Computed values

formula, symmetry, case, theory, remark, ¹⁷⁷Hf HFC principal value Aii (lowest in magnitude) [MHz], ¹⁷⁷Hf A-tensor eigenvalue of intermediate magnitude [MHz], ¹⁷⁷Hf HFC principal value Aii (greatest in magnitude) [MHz]
polar orthorhombic HfO2, No. 29, "pair made of an yttrium atom occupying a hafnium lattice site and a lanthanum atom occupying a hafnium lattice site, charge -1, spin 1/2, about C1 symmetry, nucleus: Hf with 7 O at 2.04 to 2.25 Å, 4.07 Å from the atom with the most spin", HSE06, this charge is never the stable one; the electron may be partly the host's own; the isotropic part lacks core polarization, 10.7, 10.9, 24.9